DFT results

Crystal; Space group; System; Method; Remark; Result
hydroxylated α-Al2O3(0001) termination with 15.3 μ-OH/nm²; -; "surface O atom (bonded to 2 Al, and to Al of the adsorbate; level with the adsorbate-free surface's top heavy atom) beside the adsorbed product of the step O-AlCl2* + H2O → O-AlCl(OH)* + HCl (earlier: AlCl3 monomer binds at O-H and loses Cl as HCl), adsorption density 0.73 nm⁻²"; HSE06 ΔSCF on r²SCAN+rVV10 geometries; "its lab check passed, but had no case like this; the product may have lower forms"; "core-level O 1s binding energy (from the vacuum level of the adsorbate-free surface, calibrated to one measured line) 533.96 eV; core-level O 1s binding-energy shift (relative to the substrate's own line) -0.20 eV"
GaInO4Zn; #10; F–N complex (F_O–N_O), Ga and Zn ordered in rows, charge +1, spin 1/2, on the O site with 2 Ga and 2 Zn at a mean 2.03 Å and the O site with 3 In and 1 Zn at a mean 2.12 Å, about Cs symmetry, nucleus: Zn with 3 O at 1.94 to 2.15 Å, 1 N at 1.95 Å and 1 F at 2.20 Å, 1.95 Å from the atom with the most spin; PBEsol on HSE06 geometries; -; "quadrupole coupling eQVzz/h of ⁶⁷Zn 27.6 MHz; net spin on the atom (in its Voronoi cell) 0.011 electrons"
Si3W5; #140; W vacancy, Wyckoff multiplicity 4, site symmetry -42m; RPBE + dilute-defect thermodynamics with r²SCAN vibrations; the same calculation in r2SCAN missed its lab check on diffusion in compounds; "log10 of the equilibrium concentration per lattice site at 400 °C (stoichiometric crystal) -3.6; log10 of the equilibrium concentration per lattice site at 400 °C (0.2 at.% excess Si) -2.3; log10 of the equilibrium concentration per lattice site at 400 °C (0.2 at.% excess W) -4.0"
unsupported 5-cation-layer HfO2 (111) slab cleaved from the centrosymmetric orthorhombic Pbcn phase; -; hkl for a 4.9 × 5.7 × 5.2 Å cell, ε_biax = +1.5%, bare; PBEsol on r²SCAN+rVV10 geometries; not checked against measurements; "surface energy (mean of both faces, relative to the equally strained crystal) 1.36 J/m2; energy relative to the bulk monoclinic (P21/c) phase without strain 570.5 meV per cation; energy of the equally strained crystal that it was cut from relative to the bulk monoclinic (P21/c) phase without strain 148.2 meV per cation; magnitude of the difference between its faces' vacuum levels 0.00 eV"